First-principles data

substitutional B on a Si site at the C54 TiSi2(001)/bcc Ta(110) coincidence interface, substituting on the most open Si site, one solute atom per 1.18 nm², matched at 6:15 surface cells, rotated by 10.7°, Ta strained by 1.6% and 0.2%, with a the shortest axis and c the longest
functional: r2SCAN meta-GGA
remark: not checked against measurements; an idealized interface, with no sites tried inside the Ta; may depend strongly on the coverage
segregation energy relative to a substitutional site in bulk TiSi2 (negative = favorable segregation): -0.25 eV

Mn replacing Ti at the (113) twin boundary in C54-phase TiSi2, on the Ti site 0.5 Å from the boundary plane, 1 solute atom per 0.72 nm², a < b < c setting
functional: r2SCAN meta-GGA
remark: not checked against measurements
segregation energy relative to a substitutional site in bulk TiSi2 (negative = favorable segregation): 0.01 eV